Simulation summary

[HISS] Si dangling bond (back-bonded to two Ge and one O) near the HfO2/SiO2/Si0.75Ge0.25(001) interface with Si0.75Ge0.25 strained to Si, 0.4 Å into the Si0.75Ge0.25 from interface 4, the lower (001) face of Si0.75Ge0.25 against SiO2, total charge 0, reaction: Si-H + NH3 → Si-NH2 + H2 (remark: one path at one site in one model; the products have a lower arrangement; not checked against measurements): final-state energy relative to the isolated neutral passivated site and gas-phase NH3 = 0.02 eV